{"formula": "m-Hf0.5Zr0.5O2 (100) slab in vacuum (P21/c, 6 cation layers)", "case": "alternating Hf/Zr layers, 1 substitution(s) of 2 F for one O per 27 Å² cell on each side", "xc": "r²SCAN+rVV10", "remark": "not checked against measurements", "effective coordination number CN_eff for cation plane 1, starting from the termination with the higher vacuum level": 5.4, "effective coordination number CN_eff for cation plane 2, starting from the termination with the higher vacuum level": 6.7, "effective coordination number CN_eff for cation plane 3, starting from the termination with the higher vacuum level": 6.8, "effective coordination number CN_eff for cation plane 4, starting from the termination with the higher vacuum level": 6.8, "effective coordination number CN_eff for cation plane 5, starting from the termination with the higher vacuum level": 6.7, "effective coordination number CN_eff for cation plane 6, starting from the termination with the higher vacuum level": 5.7}
{"formula": "a free-standing (111) film of 5 cation layers cut from cubic (fluorite, Fm-3m) CeO2", "case": "with 3 H2O taken up on each face per 51 Å² cell", "xc": "r²SCAN+rVV10", "remark": "not checked against measurements; sensitive to the arrangement of H", "effective coordination number CN_eff for cation plane 1, starting from the termination with the higher vacuum level": 7.3, "effective coordination number CN_eff for cation plane 2, starting from the termination with the higher vacuum level": 8.0, "effective coordination number CN_eff for cation plane 3, starting from the termination with the higher vacuum level": 8.0, "effective coordination number CN_eff for cation plane 4, starting from the termination with the higher vacuum level": 8.0, "effective coordination number CN_eff for cation plane 5, starting from the termination with the higher vacuum level": 7.2}
{"formula": "substrate-free HfO2 film 8 cation layers thick, cut parallel to the (111) plane of the non-polar Pbcn crystal", "case": "Miller indices referred to a 4.9 × 5.7 × 5.2 Å cell, clean surface", "xc": "r²SCAN+rVV10", "remark": "not checked against measurements", "ECoN in cation layer 1 from the surface (mean of both sides)": 4.9, "ECoN in cation layer 2 from the surface (mean of both sides)": 5.9, "ECoN in cation layer 3 from the surface (mean of both sides)": 5.9, "ECoN in cation layer 4 from the surface (mean of both sides)": 5.9}
{"formula": "a free-standing (111) film of 5 cation layers cut from polar orthorhombic (Pca21) ZrO2", "case": "polar axis c, with 6 H2O taken up on each face per 46 Å² cell", "xc": "r²SCAN+rVV10", "remark": "not checked against measurements", "ECoN in cation layer 1 (numbered from the positive face of the polarization)": 6.4, "ECoN in cation layer 2 (numbered from the positive face of the polarization)": 6.5, "ECoN in cation layer 3 (numbered from the positive face of the polarization)": 6.5, "ECoN in cation layer 4 (numbered from the positive face of the polarization)": 6.5, "ECoN in cation layer 5 (numbered from the positive face of the polarization)": 6.6}
{"formula": "(010)-oriented freestanding β-Ga2O3 (C2/m) film 9 cation layers thick", "case": "Miller indices referred to a 12.2 × 3.0 × 5.8 Å cell, clean surface", "xc": "r²SCAN+rVV10", "remark": "not checked against measurements", "ECoN in cation layer 1 from the surface (mean of both sides)": 3.6, "ECoN in cation layer 2 from the surface (mean of both sides)": 4.4, "ECoN in cation layer 3 from the surface (mean of both sides)": 4.9, "ECoN in cation layer 4 from the surface (mean of both sides)": 4.9, "ECoN in cation layer 5 from the surface (mean of both sides)": 4.9}
{"formula": "a free-standing (001) film of 6 cation layers cut from brookite (Pbca) TiO2", "case": "indexed on a 9.2 × 5.4 × 5.1 Å cell, with 1 NH3 taken up on each face per 50 Å² cell", "xc": "r²SCAN+rVV10", "remark": "not checked against measurements", "ECoN in cation layer 1 from the surface (mean of both sides)": 4.4, "ECoN in cation layer 2 from the surface (mean of both sides)": 5.7, "ECoN in cation layer 3 from the surface (mean of both sides)": 5.7}
{"formula": "(10-10) slab in vacuum with 6 cation layers cleaved from bulk wurtzite AlN (space group P6_3mc)", "case": "2×1 lateral supercell (A = 31 Å²), top and bottom surfaces each carrying 2 H2O", "xc": "r²SCAN+rVV10", "remark": "not checked against measurements", "ECoN in cation layer 1 from the surface (mean of both sides)": 4.0, "ECoN in cation layer 2 from the surface (mean of both sides)": 4.0, "ECoN in cation layer 3 from the surface (mean of both sides)": 4.0}
{"formula": "a free-standing (10-10) film of 6 cation layers cut from wurtzite (P63mc) GaN", "case": "2×1 cell, with 3 H2O taken up on each face per 33 Å² cell", "xc": "r²SCAN+rVV10", "remark": "not checked against measurements", "ECoN in cation layer 1 from the surface (mean of both sides)": 4.0, "ECoN in cation layer 2 from the surface (mean of both sides)": 4.0, "ECoN in cation layer 3 from the surface (mean of both sides)": 4.0}
{"formula": "12-cation-layer α-Al2O3(10-10) slab (corundum, R-3c) in vacuum", "case": "indexing cell: 4.8 × 4.8 × 13.0 Å, adsorbate: O (as peroxide), coverage per face: 2 O per 62 Å² cell", "xc": "r²SCAN+rVV10", "remark": "not checked against measurements", "ECoN in cation layer 1 from the surface (mean of both sides)": 4.1, "ECoN in cation layer 2 from the surface (mean of both sides)": 5.3, "ECoN in cation layer 3 from the surface (mean of both sides)": 5.7, "ECoN in cation layer 4 from the surface (mean of both sides)": 5.8, "ECoN in cation layer 5 from the surface (mean of both sides)": 5.8, "ECoN in cation layer 6 from the surface (mean of both sides)": 5.8}